{"formula": "La2IrRh2Hg", "sg": "C2/m", "xc": "optB88-vdW", "average DOS within approximately ±0.4 eV of the Fermi level [states/eV per atom]": 0.672}
{"formula": "La2BiO2", "sg": "I4/mmm", "case": "Ce replacing La (Ce(La)), 10% Ce doping", "xc": "LDA", "remark": "doubtful: the average over energy may be far from the value at the Fermi level itself, and can even change the other way", "average DOS within approximately ±0.4 eV of the Fermi level [states/eV per atom]": 0.704}
{"formula": "TaMo2ReSe8", "sg": "Pmm2", "xc": "PBEsol", "average DOS within approximately ±0.4 eV of the Fermi level [states/eV per atom]": 0.429, "maximum spin magnetic moment on a single atom [μB]": 0.000}
{"formula": "Ga3Al2N4P", "sg": "Cm", "xc": "SOGGA", "average DOS within approximately ±0.4 eV of the Fermi level [states/eV per atom]": 0.096}
{"formula": "MgPd4As2", "sg": "P1", "xc": "HSE06", "average DOS within approximately ±0.4 eV of the Fermi level [states/eV per atom]": 0.301}
{"formula": "Ag3ZnIn3", "sg": "P63/mmc", "case": "Li replacing Zn (Li(Zn)), 1 out of 4", "xc": "HSEsol", "remark": "doubtful", "average DOS within approximately ±0.4 eV of the Fermi level [states/eV per atom]": 0.283}
{"formula": "Ir2ZnGa", "sg": "Cmmm", "xc": "LDA", "average DOS within approximately ±0.4 eV of the Fermi level [states/eV per atom]": 0.286}
{"formula": "hexagonal ZrO", "case": "Pt replacing Zr (Pt(Zr)) (3-fold site), 11.1% Pt doping", "xc": "HSE06", "average DOS within approximately ±0.4 eV of the Fermi level [states/eV per atom]": 0.110}
{"formula": "Al4Zr2C5", "sg": "R-3m", "case": "Ru replacing Zr (Ru(Zr)), 1 out of 8", "xc": "MS1", "average DOS within approximately ±0.4 eV of the Fermi level [states/eV per atom]": 0.208}
{"formula": "Ta2TiO6", "sg": "P42/mnm", "case": "neutral Ta-on-Ti antisite (Ta(Ti)), cell size N_atoms = 36", "xc": "r2SCAN+rVV10", "average DOS within approximately ±0.4 eV of the Fermi level [states/eV per atom]": 0.226, "spin polarisation of the electronic states near the Fermi level [%]": 21.65, "cell spin magnetic moment [μB]": 0.856, "maximum spin magnetic moment on a single atom [μB]": 0.569}
{"formula": "Zr3TiN4", "sg": "Cmmm", "case": "neutral Zr vacancy (site 1 of 2), 32-atom cell", "xc": "HSE06", "average DOS within approximately ±0.4 eV of the Fermi level [states/eV per atom]": 0.265}
{"formula": "CsCl-type LaTl", "xc": "vdW-DF3-opt2", "average DOS within approximately ±0.4 eV of the Fermi level [states/eV per atom]": 0.920}